Computed values

gaseous SiH2INHNH2
functional: ωB97X-D3(BJ)
dipole moment: 1.15 D

clean W(110) surface, C atom (in C8H13Pt; bonded to 3 H and Pt) of reacted Pt(MeCp)Me3 (split into C8H13Pt (on W) and CH3 (on W)), at a coverage of 0.88/nm²
functional: r2SCAN ΔSCF on r2SCAN+rVV10 geometries
remark: not checked against measurements; other products may be lower
core-level C 1s binding-energy shift (relative to C bonded to 3 H and Pt in gaseous Pt(MeCp)Me3, after adding the adsorbate-free surface's work function): -1.10 eV
initial-state part of the C 1s shift (relative to C bonded to 3 H and Pt in gaseous Pt(MeCp)Me3, after adding the adsorbate-free surface's work function): 1.08 eV
final-state (screening) part of the C 1s shift (relative to C bonded to 3 H and Pt in gaseous Pt(MeCp)Me3, after adding the adsorbate-free surface's work function): -2.18 eV

imidazole adsorbed on bare RuO2(110), associative (non-dissociative) adsorption at 0.85 nm⁻²
functional: rev-vdW-DF2
remark: the same calculation in r2SCAN+rVV10 missed its lab check
adsorption energy (negative if bound): -2.07 eV

amorphous form of In2O3, O atom (bonded to 3 In; 3.19 Å from the defect) at interstitial H (charge -1; as a hydroxyl; nearest metals In at 2.7 Å, In at 2.8 Å, In at 2.9 Å, In at 3.0 Å and In at 3.1 Å)
functional: r2SCAN
remark: such values missed their lab check; a learned potential made the glass; it may ionize in a larger cell; metals trap two of the electrons, and in HSE06 such forms are almost never as stable as charge +1
quadrupole coupling C_Q of ¹⁷O: 3.24 MHz
field-gradient asymmetry η: 0.36

clean amorphous InGaZnO4 with adsorbed ClF3, coverage 0.86 per nm², reacted: split into F2Cl (on In and O) and F (on Zn), 1 Cl-F bond opened
functional: HSE06-D3//r2SCAN+rVV10
remark: not checked against measurements; one small patch, and a learned potential made the glass; other products may be lower
reactive adsorption energy from the gas (negative if exothermic): -2.70 eV

diamond cubic Si, complex formed by aluminum at a substitutional site and boron at a substitutional site, most favourable atomic arrangement for each defect charge
functional: HSE06
transition level above the valence band top at a hydrostatic volume change of -1.5% (0/-1): 0.079 eV
transition level above the valence band top at a hydrostatic volume change of +1.5% (0/-1): 0.105 eV
transition level above the valence band top at -2% biaxial strain in the (001) plane in the most favourable orientation (0/-1): 0.036 eV
transition level above the valence band top at -1% strain under uniaxial stress along [110] in the most favourable orientation (0/-1): 0.046 eV
transition level above the valence band top at +1% strain under uniaxial stress along [110] in the most favourable orientation (0/-1): 0.074 eV

(100)-oriented Si0.5Ge0.5 with a 2×1 surface whose dimer atoms each carry one H, etch step (*GeH)(*Si)2SiH + HCl(g) → (*GeH)(*Si)SiHCl + *SiH (HCl breaking the Si-Si back bond), reacting Si initially bonded to H (1.49 Å), Si (2.35 Å), Si (2.36 Å) and Ge (2.46 Å), breaking the 2.36 Å bond, cell area 1.22 nm²
functional: r2SCAN+rVV10
remark: one random arrangement of the alloy
Si-Cl distance at the transition state (a bond that the reaction forms): 2.85 Å
Si-H distance at the transition state (a bond that the reaction forms): 1.68 Å
Cl-H distance at the transition state (a bond that the reaction breaks): 1.94 Å
Si-Si distance at the transition state (a bond that the reaction breaks): 2.75 Å
lower bound on the transition state's imaginary frequency: 368 cm-1

electron-attachment-induced dissociation of vapor-phase CH2=CF into CH2C⁻ and neutral F, parent molecule: 1-fluorovinyl radical
functional: B2GP-PLYP-D3(BJ)//ωB97X-D3(BJ)
remark: not checked against measurements
thermochemical threshold energy at 0 K: 3.38 eV

Si at the Σ11 (113)[1-10] symmetric tilt grain boundary in fcc Ir, 1.17 solute atoms per nm²
functional: PBEsol
remark: the same calculation in r2SCAN missed its lab check
segregation energy from its most stable site in bulk Ir (negative if bound) (most stable site): -0.54 eV

amorphous Si4O5N2 network, reaction Si-N + H2O → Si-OH + H-N of one molecule with one Si-N bond, attack on Si bonded to 2 O and 2 N, at one 1.75 Å bond chosen for a low-energy TS, the leaving N linking 3 Si with angles of 115° and 129° to that bond
functional: rev-vdW-DF2 on r2SCAN+rVV10 geometries
remark: barely checked against measurements; a learned potential made the glass; probably about 0.2 eV too low, to judge by coupled cluster on molecules; the attacked bond doesn't fully break
transition-state energy (relative to the free gas and the empty glass): 0.03 eV
activation barrier (from the molecule's lowest state beside the bond): 0.62 eV

gas-phase negative ion formation via e⁻ + NbOCl → NbO⁻ + Cl
functional: PBE0-D3(BJ)//ωB97X-D3(BJ)
remark: not checked against measurements
thermochemical threshold energy at 0 K: 3.48 eV

aqueous conversion of [WO3(H3SiO4)]⁻ (tetrahedral, singlet, ligand bound by 1 O, protonated at O ×3) to [WO2(H3SiO4)(OH)2(H2O)]⁻ (octahedral, singlet, ligand bound by 1 O, protonated at O ×3), balanced by liquid water; ligand, in any protonation state: silicate
functional: PBE0-D3(BJ)/SMD//B3LYP-D4 with no outer waters
remark: not checked against measurements
standard Gibbs energy change at 25 °C: 30.8 kJ/mol